Calculated properties

compound & symmetry & case & theory & lowest optical-branch frequency at the BZ center (negative for an imaginary mode) [cm-1] \\
\hline
Nb$_3$V$_2$Cr & Cmmm, no. 65 & (001) plane strained biaxially by +1.2% & DFT-PBEsol & 118.7 \\